Calculations on YAu2In in P63/mmc with MACE-MPA-0 (machine-learned potential) yield an isotropic shear modulus μ (Hill approximation) of 36.69 GPa, a Hill Young's modulus E_H of 97.06 GPa, a C11 of 146.0 GPa, a C12 of 76.99 GPa, a C13 of 61.75 GPa and a C33 of 132.0 GPa. With r2SCAN, we obtain for Li6La2Ag7Au in Pm (remark: doubtful: it includes the strain energy of another functional's geometry) an alloy formation enthalpy from the R-3m parent compounds Li3LaAg4 and Li3LaAu4 of -13.06 meV/atom. With LDA, we obtain for Ca3Ir2Ga in R-3c a density of states N(E) averaged over approximately E_F ± 0.4 eV of 0.495 states/eV per atom. With HSE06, we obtain for the (110) surface of MgRuRhSi in F-43m (6.3 Å film) a work function of 4.2 eV.